Computed values

compound & space group & case & method & remark & result \\
\hline
GeSSe & P2/m & - & PBE+D3(BJ) & doubtful & density of states N(E) averaged over approximately E$_F$ ± 0.2 eV 0.121 states/eV per atom \\
NiSi2 & P-3m1 & (0001) surface, 21.2 Å film & PBE & - & density of states N(E) averaged over approximately E$_F$ ± 0.2 eV 0.435 states/eV per atom \\
Zr3TaTe8 & P2/m & sheet, 2 layers & PW91 & doubtful & density of states N(E) averaged over approximately E$_F$ ± 0.2 eV 0.469 states/eV per atom \\
CdTi$_2$(1 1 0) & #139 & d$_{slab}$ = 8.1 Å & PBE & - & density of states N(E) averaged over approximately E$_F$ ± 0.2 eV 1.397 states/eV per atom \\
NbCrC & P4/nmm & (100) surface, 6.2 Å film & r2SCAN & doubtful & density of states N(E) averaged over approximately E$_F$ ± 0.2 eV 0.555 states/eV per atom; spin polarization near the Fermi level 7.10 %; highest spin moment of any atom 2.308 μB \\
AlB2-type ZrB$_2$(11$\bar{2}$0) & - & d$_{slab}$ = 6.3 Å & r2SCAN & - & density of states N(E) averaged over approximately E$_F$ ± 0.2 eV 0.357 states/eV per atom \\
Heusler InAu$_2$Lu(1 1 0) & - & d$_{slab}$ = 7.4 Å & PBE & - & density of states N(E) averaged over approximately E$_F$ ± 0.2 eV 0.536 states/eV per atom \\
Pd$_5$PtSi$_3$ & #38 & - & r2SCAN & - & density of states N(E) averaged over approximately E$_F$ ± 0.2 eV 0.196 states/eV per atom \\